First-principles data

compound  case  method  remark  result
hydrogen-covered (110) surface of silicon  reaction Ga(CH3)3(g) + H* → Ga(CH3)2* + CH4(g) (exchange with a surface group; the two bonds swap partners) at a surface Si atom, simulation box cross-sectional area: 1.25 nm2  HSE06-D3(BJ)//r²SCAN+rVV10 with a ωB97M-V cluster correction  not checked against measurements  activation barrier (from the adsorbed state) 1.58 eV; transition-state energy (relative to the separated reactants) 1.12 eV; reverse barrier (from the adsorbed products) 2.07 eV; overall barrier (largest rise from any state to a later one, desorption included) 1.58 eV
amorphous SiO2 with 4.1 OH per nm²  reaction ethanedithiol → C2H5S2* + H* (by S-H scission, opening one of the surface's Si-O bonds; ethanedithiol = 1,2-ethanedithiol), 1.45 nm² cell  ωB97M-V//r²SCAN+rVV10  r2SCAN+rVV10 missed its lab check on barriers; one patch of a glass that a learned potential made; the slab has a lower form  activation barrier (from the adsorbed state) 1.66 eV; transition-state energy (relative to the separated reactants) 0.78 eV